Computed values

Crystal	Space group	Functional	Result
Ti<sub>3</sub>Co<sub>2</sub>Ga	P4/mmm, no. 123	r2SCAN	net magnetization 0.48 μB/atom
CdScF<sub>5</sub>	C2/c, no. 15	r2SCAN shifted to the HSE06 gap	refractive index for 589 nm light polarised parallel to the c-axis 1.47; index of refraction for b-polarized light (589 nm) 1.50; RI (589 nm, ⊥ bc plane) 1.51
C<sub>13</sub>H<sub>16</sub>O<sub>2</sub>	P2<sub>1</sub>, no. 4	r2SCAN+rVV10	first-neighbor distance r(C–H) 1.09 Å; first-neighbor distance r(C–O) 1.23 Å; C–C nearest-neighbor distance 1.34 Å
Tl<sub>2</sub>MnBr<sub>4</sub>	P2<sub>1</sub>/m, no. 11	r2SCAN+U+rVV10	mean energy of the filled bromine 4p states measured from the valence band edge -1.67 eV
YNiZn<sub>4</sub>	Pmma, no. 51	r2SCAN	hyperbolic bandwidth 0.00 eV; average interband ε₂ between 800 and 2500 nm 41
CaVB<sub>4</sub>	P6/mmm, no. 191	r2SCAN	B–B nearest-neighbor distance 1.76 Å; first-neighbor distance r(V–B) 2.32 Å; first-neighbor distance r(Ca–B) 2.73 Å
LaRh<sub>3</sub>Sn<sub>2</sub>	P6mm, no. 183	r2SCAN	⟨V<sub>Bader</sub>⟩(La) 22.8 Å3; ⟨V<sub>Bader</sub>⟩(Rh) 19.9 Å3; ⟨V<sub>Bader</sub>⟩(Sn) 19.6 Å3
Ba3Cu2O6	I4/mmm	HSE06	calculated VBM–CBM gap 0.85 eV
TiNb<sub>2</sub>Mo<sub>3</sub>	Cmmm, no. 65	r2SCAN	calculated VBM–CBM gap 0.00 eV
BaAlCl5	C2/c	r2SCAN+rVV10 shifted to the HSE06 gap	refractive index n at 19° from [100] (λ = 589 nm) 1.58; index of refraction for b-polarized light (589 nm) 1.58; index of refraction at 589 nm for light polarized 47° from the c-axis 1.62
Hf<sub>2</sub>TiN	Immm, no. 71	r2SCAN	magnitude of the Ti quadrupole coupling constant 49.1 MHz; highest ν<sub>NQR</sub>(Ti) 10.5 MHz; electric field gradient V<sub>zz</sub> at N -1.75 ×10²¹ V/m²; EFG asymmetry (N) 0.16; magnitude of the N quadrupole coupling constant 0.866 MHz; highest ν<sub>NQR</sub>(N) 0.684 MHz
BaYPdS3	Cmcm	r2SCAN	Ba 5p PDOS per atom integrated over occupied states 6.0; E<sub>F</sub>-referenced center of mass of the occupied Ba 5p partial DOS -12.75 eV; Y 4d PDOS per atom integrated over occupied states 1.9; Pd 4d PDOS per atom integrated over occupied states 9.1; E<sub>F</sub>-referenced center of mass of the occupied Pd 4d partial DOS -2.53 eV; S 3p PDOS per atom integrated over occupied states 4.9